Crystal & Space group & System & lab value & Functional & Remark & Result \\
\hline
tetragonal Al$_{4}$Fe$_{3}$ & #139 & - & - & HSE06 & - & average DOS within approximately ±0.2 eV of the Fermi level 0.245 states/eV per atom; electron spin polarization in an energy window around E$_{F}$ -41.08 %; largest local spin magnetic moment μ$_{spin}$ 2.895 Bohr magnetons \\
monoclinic N$_{2}$TiV & #12 & uniaxial strain ε = +0.75% along [001] & - & CHGNet 0.3.0 (machine-learned potential) & - & strain energy 0.208 meV atom⁻¹; applied uniaxial stress (σ > 0 for tension) 0.967 GPa \\
tetragonal Fe$_{3}$Pd$_{4}$RuSc$_{8}$ & #139 & at 9 gigapascals & - & r²SCAN & - & a-axis lattice constant 6.300 Å; cell parameter along the c axis 12.53 Å; calculated density 7.038 g/cm^3; mean NN distance 2.684 Å; shortest center-to-vertex distance in the Sc coordination polyhedron 2.648 Å; first-shell Sc bond distance (max.) 3.334 Å \\
tetragonal Sr$_{3}$Zn & #123 & biaxial ε$_{∥}$ = +1%, (001) plane & - & PET-MAD-S 1.6 (machine-learned potential) & - & strain energy 0.868 meV atom⁻¹; average in-plane normal stress (+ tensile, − compressive) 0.329 GPa \\
tetragonal Au$_{4}$Ca$_{5}$Mg & #123 & uniaxial strain ε = +2.4% along [001] & - & SOGGA & - & calculated VBM–CBM gap 0.00 eV \\
orthorhombic HgPbSeTe & #25 & - & - & r²SCAN & without LO-TO splitting & highest optical phonon frequency at Γ 135 1/cm \\
Nb4SiC5 & R3m & - & - & rev-vdW-DF2 & - & atomic volume 12.5 Å³/atom \\
trigonal ordered Hf$_{0.5}$Zr$_{0.5}$Fe$_{2}$ & #164 & - & - & PBEsol+DMFT & - & largest long-lived d-shell local moment in the paramagnetic state 0.986 Bohr magnetons; largest instantaneous d-shell magnetic moment 2.054 Bohr magnetons; quasiparticle mass enhancement 1/Z 2.191 \\
monoclinic Ge$_{2}$Pb$_{2}$Si & #8 & - & - & r²SCAN & doubtful: the k-mesh, or the interpolation on it, may be too coarse & average DOS within approximately ±0.2 eV of the Fermi level 0.143 states/eV per atom \\
monoclinic AuI$_{4}$Tl & #12 & - & - & SCAN & doubtful & hole effective mass (harmonic mean over directions) 1.487 mₑ \\
tetragonal Pd$_{8}$Pt$_{4}$TiZr$_{3}$ & #139 & - & - & PET-OMat-S (machine-learned potential) & - & enthalpy of formation -0.86 eV per atom \\
tetragonal FeNiPd$_{2}$ & #123 & ε$_{biax}$ = +2% in the (001) plane, all other strains zero & - & HSE03 & - & average DOS within approximately ±0.2 eV of the Fermi level 0.542 states/eV per atom; electron spin polarization in an energy window around E$_{F}$ -58.20 %; largest local spin magnetic moment μ$_{spin}$ 3.702 Bohr magnetons \\
monoclinic HfSe$_{6}$TiV & #8 & uniaxial strain ε = -1.5% along [010] & - & rev-vdW-DF2 & - & calculated VBM–CBM gap 0.00 eV \\
KHSO3 & P-1 & on the lattice of KHSeO3 & - & SCAN & - & calculated E$_{g}$ (direct) 5.428 eV \\
Zr3Pd2PtIn3 & P-62m & on the lattice of Ti3Pd2PtIn3 & - & HISS & - & calculated VBM–CBM gap 0.00 eV \\
triclinic C$_{8}$H$_{6}$P$_{2}$O$_{2}$Te$_{4}$ & #2 & at 1.5 gigapascals & - & r2SCAN+D3(BJ) & - & atomic volume 14.3 Å³/atom \\
hexagonal Al$_{2}$LaLi$_{3}$ & #191 & - & - & GGA-PBEsol & - & atomic volume 20.5 Å³/atom \\
hexagonal Mn3Ge & P63/mmc & +1.5% uniaxial strain along [0001], other dimensions held & - & r²SCAN & doubtful & electron spin polarization in an energy window around E$_{F}$ -35.93 % \\
tetragonal Cs$_{4}$O$_{5}$W & #79 & - & - & GGA-PBEsol & - & enthalpy of formation -1.95 eV per atom \\
orthorhombic TiNiSi & Pnma & -1% uniaxial strain along [100] & - & r²SCAN & - & calculated VBM–CBM gap 0.00 eV \\
rhombohedral ordered Cd$_{0.75}$Hg$_{0.25}$S & #160 & biaxial ε$_{∥}$ = +3%, (11-20) plane & - & TM & - & median optical transition energy E$_{med}$ 4.685 eV; strain energy 9.964 meV atom⁻¹; average in-plane normal stress (+ tensile, − compressive) 2.280 GPa \\
chalcopyrite As$_{2}$GeZn & - & biaxial ε$_{∥}$ = +3%, (100) plane & unstrained As2GeZn (chalcopyrite, I-42d): band gap = 1.15 eV (at Γ) & HSE06 & - & calculated E$_{g}$ (direct) 0.628 eV; strain energy 13.44 meV atom⁻¹; average in-plane normal stress (+ tensile, − compressive) 3.111 GPa \\
orthorhombic Fe$_{5}$PdPt$_{4}$ & #47 & at 8 gigapascals & - & r2SCAN-L & - & average DOS within approximately ±0.2 eV of the Fermi level 0.567 states/eV per atom; electron spin polarization in an energy window around E$_{F}$ -42.33 %; largest local spin magnetic moment μ$_{spin}$ 2.911 Bohr magnetons \\
orthorhombic Nb$_{6}$PbS$_{16}$ & #38 & at 1 gigapascals & - & r2SCAN+SOC & - & average DOS within approximately ±0.4 eV of the Fermi level 0.289 states/eV per atom \\